Calculated properties

## LiY₃Te₄ (No. 139)
DFT-PBEsol results
magnetic moment: 0.00 μB/atom

## BaLa₄Ti₄O₁₅ (No. 158)
DFT (r2SCAN) results
magnetic moment: 0.00 μB/atom

## AuScO₂ (No. 194)
DFT (r2SCAN) results
magnetic moment: 0.00 μB/atom

## MgMnFe (No. 38)
DFT (r2SCAN) results
magnetic moment: 0.00 μB/atom

## Zr₈C₄O₃ (No. 166)
DFT (r2SCAN) results
magnetic moment: 0.00 μB/atom

## NaRuO2 (C2/m)
DFT (r2SCAN) results
remark: the magnetic order is undecided
magnetic moment: 0.25 μB/atom

## BiSbTe₃ (No. 160)
HSE06+D3 results
magnetic moment: 0.00 μB/atom

## NaBa₃Ru₂O₉ (No. 194)
DFT (r2SCAN) results
magnetic moment: 0.00 μB/atom